First-principles data

1. SiH<sub>2</sub>ClCH<sub>3</sub> + AlH<sub>3</sub> → SiH<sub>3</sub>Cl + AlH<sub>2</sub>(CH<sub>3</sub>) (gas-phase ligand exchange): ωB97X-D3(BJ) distance between the Si and C atoms of the reacting bond in the first reactant 1.86 Å, MBO of the reacting Si–C bond in reactant 1 1.13, atomic charge of Si in the first reactant from Hirshfeld population analysis 0.35 e, Al–H interatomic distance for the bond undergoing reaction in the second reactant 1.59 Å, Mayer bond index for the Al-H bond that reacts in the second reactant 0.95, Hirshfeld (stockholder) charge of aluminum in the second reactant 0.49 e
2. transition state of the gas-phase ligand exchange PtH(CH3)(cod) + SiH4 → PtH2(cod) + SiH3CH3, singlet path, step 2 of 2; cod: 1,5-cyclooctadiene: ωB97X-D3(BJ) Si–C separation for the bond created by the reaction 2.10 Å, Mayer bond index of the Si-C bond that the reaction creates 0.75
3. second transition state in the aqueous cleavage of the Si-C bond of SiF3-CH=CH2 (a cluster model of a low-k film, as made or after a plasma) by HF2⁻, 3 further explicit waters, etchant at 1 mol/L, associative path; at this point: Si-F forms and H transfer: B3LYP-D4/C-PCM distance between the central Si and the leaving C 1.877 Å, imaginary-mode frequency ν<sub>i</sub> (magnitude) 180 1/cm, incipient Si–F bond length 2.260 Å, entering group–reaction centre–leaving group angle 179 °
4. the transition state of the gas-phase reaction HfCp2Cl2 + cyclo[NHSiH2NHSiH2] → Hf(NHSiH2NHSiH2(cyclo[CHCHCHCHCH]))CpCl2, singlet path; second reactant: a molecular model of a silazane ring of two Si; surface modeled: silicon nitride: ωB97X-D3(BJ) (remark: another of the model's groups binds in the highest saddle, which may lie too low) d(Si–C) of the forming bond 2.39 Å, MBO of the forming Si–C bond 0.31
5. second intermediate in the aqueous cleavage of the Si-C bond of SiF3-CH3 (a cluster model of a low-k organosilicate) by F⁻, 6 further explicit waters, etchant at 1 mol/L, associative path; at this point: adduct: B3LYP-D4/C-PCM distance between the central Si and the leaving C 1.898 Å, silicon–oxygen distance in the new bond 1.966 Å, angle of the new bond relative to the bond to the leaving group 179 °
6. transition state of the gas-phase silylation Ni(CH2CHCH2)Cp + Si2Cl6 → Ni(SiCl3)Cp + SiCl3CH2CHCH2, step 1 of 2 on the singlet surface: ωB97X-D3(BJ) Si–C separation for the bond created by the reaction 3.39 Å, Mayer bond index of the Si-C bond that the reaction creates 0.00
7. second intermediate in the aqueous cleavage of the Si-C bond of SiF3-CH2NH2 (a cluster model of a low-k film, as made or after a plasma) by HF2⁻, 3 further explicit waters, etchant at 1 mol/L, associative path; at this point: adduct: B3LYP-D4/C-PCM distance between the central Si and the leaving C 1.951 Å